Calculated properties

- TaSe$_{2}$ (tantalum(IV) selenide) (space group R$\bar{3}$m): r2SCAN-L DOS within ~0.4 eV of E$_{F}$ 0.492 states/eV per atom
- Zr$_{4}$RuRh$_{3}$ (space group Amm2): PBEsol V/N 17.5 Å³ per atom
- LiSePS (space group Pm): PET-MAD-S 1.6 (machine-learned potential) Debye temperature Θ$_{D}$ from the average sound velocity 322.4 K
- CuRuAl$_{2}$ (space group P4/mmm), 3 + 3 superlattice: HSE06 (remark: doubtful: it includes the strain energy of another functional's geometry) E$_{form}$ -0.58 eV atom⁻¹